DFT results

Compound & Space group & Case & Method & Remark & Surface energy γ [J m⁻²] \\
\hline
LiPd2Al & I4/mmm & (213) surface & r2SCAN+rVV10 & - & 1.61 \\
orthorhombic IrPO$_4$(111) slab & Cmcm, orthorhombic & - & r²SCAN & - & 1.42 \\
triclinic InGa$_3$S$_5$(11$\bar{2}$) slab & P1, triclinic & - & r2SCAN+rVV10 & - & 0.52 \\
orthorhombic Si$_5$O$_4$N$_4$(001) slab & Pmn2$_1$, orthorhombic & - & r²SCAN & may be polar & 2.30 \\
tetragonal HfGe$_2$ (hafnium digermanide) & P4/nmm, tetragonal & (101) surface plane & r²SCAN & - & 0.97 \\
orthorhombic YFeAl$_2$(170) slab & Cmcm, orthorhombic & - & r²SCAN & - & 1.40 \\
hexagonal AlNbN$_2$(10$\bar{1}$1) slab & P6$_3$/mmc, hexagonal & - & r²SCAN & - & 2.58 \\
orthorhombic Mo$_2$CS$_2$(010) slab & Cmcm, orthorhombic & - & r²SCAN & - & 0.03 \\